When Ni2FeGa in P4/mmm is calculated with r²SCAN, the net magnetization is 1.0 μB/atom. As measured, Ni2FeGa (orthorhombic martensite) has a saturation moment per atom of 0.792 μB (5 K).

When Zr₃Ni₃Sb₄ in I4̄3d, #220 is calculated with r²SCAN, the net magnetization is 0.0 μB/atom.

When Cs₂PaO₃ in Cmcm, #63 is calculated with r2SCAN+rVV10, the net magnetization is 0.0 μB/atom.

We ran r²SCAN on Li₁₁N₄H in P6₃mc, #186 and found that its net magnetization is 0.0 μB/atom.

We ran r²SCAN on Co₄GeB in Pnma, #62 (remark: the magnetic order is undecided) and found that its net magnetization is 0.0 μB/atom.

We ran r²SCAN on Nb₈O₁₃(OH) in P2/m, #10 and found that its net magnetization is 0.0 μB/atom.

When CaTa₂Ru₃ in P4/mmm, #123 is calculated with r²SCAN, the net magnetization is 0.0 μB/atom.

When Eu2Pa2O7 in Fd-3m is calculated with r²SCAN (remark: the magnetic order is undecided), the net magnetization is 1.2 μB/atom.

We ran r2SCAN+rVV10 on zirconium diiodide (ZrI₂) in P6₃/mmc, #194 and found that its net magnetization is 0.0 μB/atom.

We ran r²SCAN on TaMo₄C₅ in P6₃/mmc, #194 and found that its net magnetization is 0.0 μB/atom.

We ran LDA on Ta₆Ga₂Ge₉As in C2, #5 and found that its net magnetization is 0.0 μB/atom.

We ran GGA-PBEsol on CsYSc₄Zr₂N₈ in R3̄m, #166 and found that its net magnetization is 0.0 μB/atom.